Simulation summary

Formula & Symmetry & Case & Method & Remark & Principal component of A(⁶⁷Zn) with the smallest absolute value [MHz] & Intermediate-magnitude principal value of the ⁶⁷Zn hyperfine tensor [MHz] & Largest-magnitude principal value of the ⁶⁷Zn hyperfine tensor [MHz] \\
\hline
indium gallium zinc oxide (InGaZnO$_4$) & P2/m & Li-on-Zn substitution, Ga and Zn ordered in rows, charge 0, spin 1/2, about C1 symmetry, nucleus: Zn with 4 O at 1.97 to 2.03 Å, 2.03 Å from the atom with the most spin & HSE06 & the isotropic part lacks core polarization & -13.0 & -13.3 & -15.4 \\